Simulation summary

V_O[0] in CaGa4O7 in C2/c (site 8f at 0.11 0.25 0.64, O-rich) was studied in r2SCAN, where its E_form equals 4.1 eV.
Within r2SCAN, V_Pd[0] in BaPd5 in P6/mmm (site 2c at 1/3 2/3 0, Pd-rich) is found to have an E_form of 0.7 eV.
Within r2SCAN, a neutral O vacancy in Ca2Bi2O5 in P21/c (site 4e at 0.31 0.68 0.94, O-rich) is found to have an E_form of 3.5 eV.
Within r2SCAN, V_Cu[0] in LaCu4P3 in P4/nmm (Cu-rich) is found to have an E_form of 0.1 eV.